First-principles data

* LiGe [I41/amd]: DFT-r2SCAN bulk modulus 43 GPa
* Al1 Be6 Cu1 Se8 [P-42m, no. 111]: DFT-HSE06 theoretical band gap 3.0 eV
* Zr6PtPb2 [P-62m]: anisotropic Eliashberg theory in r2SCAN superconducting temperature by anisotropic Eliashberg theory in r2SCAN 1.2 K
* Bi2 Pd2 Sr1 Ti1 [I-42d, no. 122], (101) surface: DFT-r2SCAN surface energy 0.8 J/m2
* Bi2 Fe1 O12 Ta3 [Pc, no. 7]: r2SCANh theoretical band gap 3.2 eV
* B1 O4 V1 [C2221, no. 20]: DFT-r2SCAN lowest optical vibration -50 cm⁻¹
* Al2 Ca1 S6 Si1 [Cmce, no. 64]: DFT-HSE06 theoretical least direct gap 4.29 eV
* K2CdGeSe2S2 [Fmm2]: r2SCANh (remark: without LO-TO splitting) top optical phonon 371 cm-1
* Hf1 Mg4 S6 [C2/m, no. 12]: DFT-r2SCAN volume 19 Å³/atom
* Cs3 H5 Mn1 [I4/mcm, no. 140]: DFT-r2SCAN theoretical band gap 2.5 eV
* Al1 O3 W1 [R3c, no. 161]: r2SCAN+U theoretical band gap 3.1 eV
* Ir2 O12 Rb2 Ti1 W1 [Cm, no. 8]: DFT-r2SCAN energy of formation -1.8 eV/atom